## PbZn2SeTe2 in P3m1
LC-ωPBE results
calculated direct gap Eg,dir: 6.113 eV

## C12H10Cl2HgN2O4 in P-1, at 1 GPa
r2SCAN+D3(BJ)-ATM results
calculated direct gap Eg,dir: 2.345 eV

## ZrSiSe4 in I4_1/amd
r²SCAN results
calculated direct gap Eg,dir: 1.315 eV

## YAl3B2N6 in P3m1, 10 GPa
PBEsol results
calculated direct gap Eg,dir: 2.047 eV

## LiC2S2 in C2/m
BLYP+D3 results
calculated direct gap Eg,dir: 1.073 eV

## Ga6AlPSb6 in Imm2, -3% (001) biaxial strain, out-of-plane dimension fixed
LDA results
calculated direct gap Eg,dir: 0.368 eV

## ilmenite-type ZnGeO3 in R-3
evGW0@r2SCAN results
calculated direct gap Eg,dir: 5.242 eV

## Ag2CuPO4 in P1, uniaxial strain ε = -0.8% along [001]
ωB97X results
calculated direct gap Eg,dir: 7.134 eV